Simulation summary

Within rVV10, ordered SnS0.5Te0.5Se [Cm, No. 8] is found to have a lowest optical phonon at the zone centre (negative if imaginary) of 38.02 cm⁻¹.
Within DFT-HSE06, ferric oxide (Fe2O3) [R-3c, No. 167] (remark: doubtful: the run may have ended in a false, metastable or unconverged electronic or spin state) is found to have a lowest optical phonon at the zone centre (negative if imaginary) of 261.4 cm⁻¹.
Within DFT-r2SCAN, Mg2YNi2 [I4/mmm] is found to have a lowest optical phonon at the zone centre (negative if imaginary) of 107.2 cm⁻¹.
Si2S3O [C2, No. 5] (+3% biaxial strain in the (010) plane, other dimensions held) was studied in DFT-HSE06, where its lowest optical phonon at the zone centre (negative if imaginary) equals 92.54 cm⁻¹.
Sn4Ni [I4/mmm, No. 139] (-2.4% biaxial strain in the (001) plane) was studied in DFT-PBEsol, where its lowest optical phonon at the zone centre (negative if imaginary) equals 40.95 cm⁻¹.
Within DFT-r2SCAN, Ni2CoPtSi2 [P4mm, No. 99] (on the lattice of PtPdNi2Si2) is found to have a lowest optical phonon at the zone centre (negative if imaginary) of 87.62 cm⁻¹.
Within DFT-r2SCAN, ScNa2CsP2O8 [P-3m1, No. 164] is found to have a lowest optical phonon at the zone centre (negative if imaginary) of -139.2 cm⁻¹.
PtGeSi [P-62m, No. 189] was studied in DFT-PBEsol, where its lowest optical phonon at the zone centre (negative if imaginary) equals -85.64 cm⁻¹.